1. AsO5V (No. 9): r²SCAN high-frequency dielectric constant ε∞ 3.70, min ω_opt(Γ) 46 cm⁻¹, highest optical phonon frequency for q → 0 including the nonanalytic term 984 cm⁻¹
2. Ba3(BO3)2 (R-3c): r²SCAN high-frequency dielectric constant ε∞ 3.11, min ω_opt(Γ) 14 cm⁻¹, highest optical phonon frequency for q → 0 including the nonanalytic term 1292 cm⁻¹
3. cesium strontium iodide (CsSrI3) (No. 63): r²SCAN high-frequency dielectric constant ε∞ 3.13, min ω_opt(Γ) 27 cm⁻¹, highest optical phonon frequency for q → 0 including the nonanalytic term 152 cm⁻¹